Simulation summary

LaNi2SnSb in P4/nmm; r2SCAN; density of states at the Fermi level with spin-orbit coupling: 0.69 per eV per atom
Ni3IrGe2 in Pmc21; r2SCAN; density of states at the Fermi level with spin-orbit coupling: 0.29 per eV per atom
Ta2Ru5SnB2 in P4/mbm; r2SCAN; density of states at the Fermi level with spin-orbit coupling: 0.28 per eV per atom
Fe2Ir in Cmcm; r2SCAN; density of states at the Fermi level with spin-orbit coupling: 0.43 per eV per atom; spin-orbit-corrected cohesive energy E_coh: 5.35 eV/atom
Rh2AuGe4 in R-3m; r2SCAN; density of states at the Fermi level with spin-orbit coupling: 0.41 per eV per atom
Zr5Sb3O in P63/mcm; r2SCAN; density of states at the Fermi level with spin-orbit coupling: 0.41 per eV per atom
Ti4Ga5Sn in P4/m; r2SCAN; density of states at the Fermi level with spin-orbit coupling: 0.38 per eV per atom
TaMnNiPt in Pmmm; r2SCAN; density of states at the Fermi level with spin-orbit coupling: 0.30 per eV per atom; spin-orbit-corrected cohesive energy E_coh: 5.55 eV/atom
HfTiZn in P4/nmm; r2SCAN; density of states at the Fermi level with spin-orbit coupling: 0.88 per eV per atom; spin-orbit-corrected cohesive energy E_coh: 4.23 eV/atom
Rh2SnP in Pmmn; r2SCAN; density of states at the Fermi level with spin-orbit coupling: 0.43 per eV per atom
K4NaHg3F12 in Im-3m; r2SCAN; density of states at the Fermi level with spin-orbit coupling: 0.43 per eV per atom
Sr2Rh4Bi3Sb in P-4m2; r2SCAN; density of states at the Fermi level with spin-orbit coupling: 0.54 per eV per atom
La3Ag4Sn4 in Immm; r2SCAN; density of states at the Fermi level with spin-orbit coupling: 0.25 per eV per atom
Sr2HfPd3Sb4 in P-4m2; r2SCAN; density of states at the Fermi level with spin-orbit coupling: 0.38 per eV per atom
Ti2SbS in R3m; r2SCAN; density of states at the Fermi level with spin-orbit coupling: 0.65 per eV per atom
Na2Pd2US4 in C2/m; r2SCAN; density of states at the Fermi level with spin-orbit coupling: 0.13 per eV per atom
Y4SnTe2S in Imma; r2SCAN+rVV10; density of states at the Fermi level with spin-orbit coupling: 0.38 per eV per atom
Cu2MnSbO4 in P-3m1; r2SCAN+U; density of states at the Fermi level with spin-orbit coupling: 0.27 per eV per atom
Sc8IrAl2 in Immm; r2SCAN; density of states at the Fermi level with spin-orbit coupling: 0.79 per eV per atom; spin-orbit-corrected cohesive energy E_coh: 4.56 eV/atom
Mg2NiAu in P4/mmm; r2SCAN; density of states at the Fermi level with spin-orbit coupling: 0.43 per eV per atom
Ba2In3Ga4Sn in P-4m2; r2SCAN; density of states at the Fermi level with spin-orbit coupling: 0.28 per eV per atom
Pd9Pt2Zn in P4/mmm; r2SCAN; density of states at the Fermi level with spin-orbit coupling: 1.38 per eV per atom
Ti2ReZn in P4/mmm; r2SCAN; density of states at the Fermi level with spin-orbit coupling: 0.65 per eV per atom
Au3Zn2Al2 in C2/m; r2SCAN; density of states at the Fermi level with spin-orbit coupling: 0.30 per eV per atom
Sr2PtAl3 in P63/mmc; r2SCAN; density of states at the Fermi level with spin-orbit coupling: 0.31 per eV per atom
Hf3CSe3 in P21/m; r2SCAN; density of states at the Fermi level with spin-orbit coupling: 0.20 per eV per atom
Ru2TaIn in P4/mmm; r2SCAN; density of states at the Fermi level with spin-orbit coupling: 0.09 per eV per atom
Ba2Ni4InSn in P-3m1; r2SCAN; density of states at the Fermi level with spin-orbit coupling: 0.70 per eV per atom
Ta12W in R-3m; r2SCAN; density of states at the Fermi level with spin-orbit coupling: 0.59 per eV per atom; spin-orbit-corrected cohesive energy E_coh: 7.45 eV/atom
Pd3CuAu12 in P4/mmm; r2SCAN; density of states at the Fermi level with spin-orbit coupling: 0.35 per eV per atom
Ta6WRu3 in P21/m; r2SCAN; density of states at the Fermi level with spin-orbit coupling: 0.32 per eV per atom; spin-orbit-corrected cohesive energy E_coh: 7.44 eV/atom
AgBiAuSe3 in P21/m; r2SCAN+rVV10; density of states at the Fermi level with spin-orbit coupling: 0.49 per eV per atom